| Compound | Symmetry | Method | Result |
|---|---|---|---|
| AlTaW2O8 | P2/c, no. 13 | r2SCAN+U | nearest neighbours (Al–O) 1.87 Å; nearest neighbours (Ta–O) 1.94 Å; nearest neighbours (W–O) 1.99 Å |
| HfZr5Ga3 | P63/mcm | r2SCAN | nearest neighbours (Zr–Ga) 2.80 Å; nearest neighbours (Hf–Hf) 2.92 Å; nearest neighbours (Zr–Zr) 2.92 Å |
| Nb6VSn | Pm-3, no. 200 | r2SCAN | nearest neighbours (Nb–Nb) 2.51 Å; nearest neighbours (Nb–V) 2.90 Å; nearest neighbours (Nb–Sn) 2.95 Å |
| Li2SrNpF8 | C2 | r2SCAN | nearest neighbours (Li–F) 1.89 Å; nearest neighbours (Np–F) 2.24 Å; nearest neighbours (Sr–F) 2.44 Å |
| CsPCl6 | R-3m, no. 166 | r2SCAN+rVV10 | nearest neighbours (P–Cl) 2.16 Å; nearest neighbours (Cs–Cl) 3.73 Å |
| Cu2NiTaO6 | P1 | r2SCAN+U | nearest neighbours (Ta–O) 1.90 Å; nearest neighbours (Cu–O) 1.93 Å; nearest neighbours (Ni–O) 1.99 Å |
| HfTi2Te4 | C2/m, no. 12 | r2SCAN+rVV10 | nearest neighbours (Ti–Te) 2.74 Å; nearest neighbours (Hf–Te) 2.86 Å |
| Na2TlPuF6 | R3, no. 146 | r2SCAN | nearest neighbours (Na–F) 2.24 Å; nearest neighbours (Pu–F) 2.30 Å; nearest neighbours (Tl–F) 2.71 Å |
| Rb2PbO2 | P-1, no. 2 | r2SCAN+rVV10 | nearest neighbours (Pb–O) 2.11 Å; nearest neighbours (Rb–O) 2.77 Å |
| Ca3Ag8Sn | R3m, no. 160 | r2SCAN | nearest neighbours (Ag–Ag) 2.78 Å; nearest neighbours (Ca–Ag) 3.17 Å; nearest neighbours (Ag–Sn) 3.26 Å |
| Rb2Co2PdS4 | C2/m, no. 12 | r2SCAN | nearest neighbours (Co–S) 2.21 Å; nearest neighbours (Pd–S) 2.36 Å; nearest neighbours (Rb–S) 3.40 Å |
| PtAu6Zn10 | P-31m, no. 162 | r2SCAN | nearest neighbours (Pt–Zn) 2.57 Å; nearest neighbours (Au–Zn) 2.62 Å; nearest neighbours (Zn–Zn) 2.65 Å |
| Ba2Pd4AuSb3 | P-4m2, no. 115 | r2SCAN | nearest neighbours (Pd–Sb) 2.68 Å; nearest neighbours (Pd–Au) 2.72 Å; nearest neighbours (Ba–Au) 3.53 Å |
| BaGaF5 | P2_1, no. 4 | r2SCAN | nearest neighbours (Ga–F) 1.84 Å; nearest neighbours (Ba–F) 2.63 Å |
| Cs2RbAcBr6 | P2_1/c, no. 14 | r2SCAN+rVV10 | nearest neighbours (Ac–Br) 3.02 Å; nearest neighbours (Rb–Br) 3.30 Å; nearest neighbours (Cs–Br) 3.58 Å |
| TlVCl4 | I4_1/amd, no. 141 | r2SCAN+U+rVV10 | nearest neighbours (V–Cl) 2.24 Å; nearest neighbours (Tl–Cl) 3.19 Å |